First-principles data

Within rev-vdW-DF2, rhombohedral ordered Ge0.5Si0.5C in R3m is found to have a lowest optical phonon frequency at Γ (imaginary shown as negative) of 167.5 cm^-1. Within DFT (r2SCAN), NiWSb2 in P63/mmc is found to have an average DOS within approximately ±0.2 eV of the Fermi level of 0.384 states/eV per atom, a G_Hill of 67.27 GPa, a polycrystalline Young's modulus (Hill) of 173.6 GPa, a stiffness matrix element C11 of 189.4 GPa, a stiffness matrix element C12 of 91.74 GPa and a stiffness matrix element C13 of 116.8 GPa. monoclinic NiRu5Si6 in C2/m (+1% axial strain in the [010] direction) was studied in DFT (r2SCAN), where its longest Ni bond length in the first coordination shell equals 2.492 angstrom and its strain averaged over the two transverse directions equals -0.359 %. Within DFT (PBEsol), Zr5Ru4In in P4/mmm (-1.2% uniaxial strain along [100]) (remark: doubtful) is found to have an average DOS within approximately ±0.2 eV of the Fermi level of 0.378 states/eV per atom. rhombohedral Pb7Se3Te4 in R-3m (R-3m-ordered, unlike-pair fraction 14%) was studied in MACE-MPA-0 (machine-learned potential), where its heat of formation equals -0.49 eV/atom. SiBr3 in R-3 was studied in TASK, where its harmonic mean of the directional hole effective masses equals 2.754 m0. Within DFT (r2SCAN), monoclinic V2Ti2Si2C in Cm (under 6 GPa) is found to have a lattice parameter a of 9.900 angstrom, a lattice constant b of 2.958 angstrom, a unit-cell edge length c of 7.190 angstrom, a ρ of 4.930 g/cm3, an average nearest-neighbor distance of 2.150 angstrom and a shortest Si–neighbor distance in the first coordination shell of 2.423 angstrom. CdV2S6 in C2/m (on the lattice of MnV2S6) was studied in HSE06+D3(BJ), where its calculated VBM–CBM gap equals 0.00 eV. Within PET-OMAD-S (machine-learned potential), Be2Sn2P3As in C2 is found to have a heat of formation of -0.21 eV/atom. Within DFT (r2SCAN), triclinic ordered Zn0.3Hg0.1Cd0.6S0.2Te0.8 in P1 is found to have a harmonic mean of the directional hole effective masses of 0.430 m0. orthorhombic MnCrW in Imma was studied in PET-OMat-S (machine-learned potential), where its lowest optical phonon frequency at Γ (imaginary shown as negative) equals 116.9 cm^-1. tetragonal Al4CoFe3 in P4/mmm was studied in DFT (LDA), where its net spin moment equals 0.23 μB per atom.